DFT results

1. orthorhombic MgAsF5 (#71): PBEsol density 3.392 g/cm³, lattice constant a 3.681 Å, lattice constant b 6.533 Å, lattice constant c 7.909 Å
2. β-MgMoO4 (#12), -0.75% biaxial strain in the (001) plane: HSE06 longest distance from Mg to its first shell of neighbours 2.161 Å, strain normal to the (001) plane 0.467 %
3. CsScS2 (P63/mmc), at 1 GPa: r²SCAN+SOC hole mass (harmonic mean over directions) 0.672 m_e
4. orthorhombic MnFeCo2Pb2 (#26): PBEsol net magnetic moment 1.32 μB/atom
5. trigonal BaTiRuO6 (#162), at 1.5 GPa: r²SCAN lattice constant a 5.256 Å, lattice constant c 10.86 Å, density 4.887 g/cm³, mean distance to the nearest neighbour 1.998 Å, shortest distance from Ru to its first shell of neighbours 1.916 Å, longest distance from Ru to its first shell of neighbours 1.916 Å
6. monoclinic RnF3 (#14): PET-MAD-S 1.6+D3(BJ) (machine-learned potential) (remark: without LO-TO splitting) highest zone-center phonon frequency 509 cm-1
7. PbFCl-type YOCl: GAM calculated smallest direct gap 5.216 eV
8. L10 PdHg, +3% shear strain between [100] and [001]: r²SCAN lowest optical phonon at the zone centre (negative if imaginary) 111.6 cm⁻¹